DFT results

DFT (PBEsol) gives Ag1 Co4 Nb1 Ti2 (P2/m) a magnetic moment of 0.17 μB/atom.
DFT (PBEsol) predicts that a (010)-oriented surface of Cr1 Mn1 O6 Y2 (P2_1/c) (slab thickness = 11.3 Å) (remark: not the ground state) has a magnetic moment of 0.70 μB/atom.